QSGW with the vertex run on rhombohedral TiGeF8 (R-3) finished: Eg (QSGW with vertex corrections) = 9.60 eV, Eg^dir (QSGW + vertex) = 9.60 eV